| Compound | System | Method | DOS within ~0.2 eV of EF [states/eV per atom] | Fermi-surface average of vF [10⁵ m/s] | Spin polarization P close to the Fermi level [%] | Maximum site-projected spin moment [μ_B] |
|---|---|---|---|---|---|---|
| L12 Fe3Pd | at 3 GPa, started as Pm-3m | RPBE | 1.070 | 2.870 | -75.40 | 2.715 |